Computed values

the aqueous cleavage of the Si-H bond of Si(SiH3)3-H (a cluster model of silicon) by HF2⁻, no further explicit waters, etchant at 1 mol/L, associative path
functional: DLPNO-CCSD(T)/CBS//B3LYP-D4 plus ωB97M-V/SMD solvation
remark: this method missed its lab check; the change with temperature is unreliable; with so few waters the barrier may be far off
log10 of the reaction rate per bond in 1/s from the Eyring equation at 80 °C with 1 M etchant: -1.1

HF$_2$⁻ etching of the B–N bond of B(NH$_2$)$_2$–NHB(NH$_2$)$_2$ in water, a cluster representation of boron nitride, 3 further explicit waters, etchant at 1 mol/L, associative path
functional: PBE0-D3(BJ)/SMD//B3LYP-D4
remark: this method missed its lab check; the change with temperature is unreliable
log10 of the reaction rate per bond in 1/s from the Eyring equation at 80 °C with 1 M etchant: 1.8

aqueous cleavage of the Si-B bond of Si(OH)3-BH3⁻ (a cluster model of boron-doped silicon) by F⁻, 3 further explicit waters, etchant at 1 mol/L, dissociative path
functional: ωB97M-V/C-PCM//B3LYP-D4
remark: this method missed its lab check; the change with temperature is unreliable; continuum solvation is poor at so high a charge
log10 of the reaction rate per bond in 1/s from the Eyring equation at 80 °C with 1 M etchant: -11.7

Ge–H bond-breaking reaction of GeH(SiH$_3$)(OH)–H, a cluster model for SiGe, with OH⁻(aq), 3 further explicit waters, etchant at 1 mol/L, associative path
functional: LC-ωPBE-D3(BJ)/SMD//B3LYP-D4
remark: this method missed its lab check; the change with temperature is unreliable; rough, as its top isn't a saddle; ωB97M-V's barriers for Ge and SiGe are far above those from measured etch rates
log10 of the reaction rate per bond in 1/s from the Eyring equation at 80 °C with 1 M etchant: -4.0

Si–H cleavage reaction of SiH$_2$(OH)-H with OH⁻ in water, 3 further explicit waters, etchant at 1 mol/L, associative path
functional: r2SCAN-D4/SMD//B3LYP-D4
remark: this method missed its lab check; the change with temperature is unreliable
log10 of the reaction rate per bond in 1/s from the Eyring equation at 80 °C with 1 M etchant: 4.5

the aqueous cleavage of the Ta-O bond of TaO(OH)2-OTaO(OH)2 (a cluster model of Ta2O5) by F⁻, 4 further explicit waters, etchant at 1 mol/L, a path on which the metal first binds the new group
functional: r2SCAN-D4/SMD//B3LYP-D4
remark: this method missed its lab check; the change with temperature is unreliable; the metal has fewer neighbors than in many solids, so may react far more easily than its film; the metal may hold too few waters; ωB97M-V's barriers on metals are below measured ones; forms with a further bridge, which can be much lower, were left out
log10 of the reaction rate per bond in 1/s from the Eyring equation at 80 °C with 1 M etchant: 4.6

H$_3$O⁺-assisted hydrolysis of Si(OSiH$_3$)F$_2$–OSiH$_3$ (a cluster mimicking SiO$_2$) at the Si–O bond in water, 2 further explicit waters, etchant at 1 mol/L, associative path
functional: LC-ωPBE-D3(BJ)/SMD//B3LYP-D4
remark: this method missed its lab check; the change with temperature is unreliable; a lower path may exist; probably too high, as the hydronium must stay beside the bond
log10 of the reaction rate per bond in 1/s from the Eyring equation at 80 °C with 1 M etchant: -1.3
log10 of the reaction rate per bond in 1/s from the Eyring equation at 160 °C with 1 M etchant: -0.3

the aqueous cleavage of the Si-Br bond of Si(SiH3)3-Br (a cluster model of silicon after a halogen's etch) by acid hydrolysis with H3O⁺, 4 further explicit waters, etchant at 1 mol/L, associative path
functional: PBE0-D3(BJ)/SMD//B3LYP-D4
remark: this method missed its lab check; the change with temperature is unreliable; rough, as its top isn't a saddle; probably too high, as the hydronium must stay beside the bond
log10 of the reaction rate per bond in 1/s from the Eyring equation at 80 °C with 1 M etchant: 3.7
log10 of the reaction rate per bond in 1/s from the Eyring equation at 160 °C with 1 M etchant: 3.6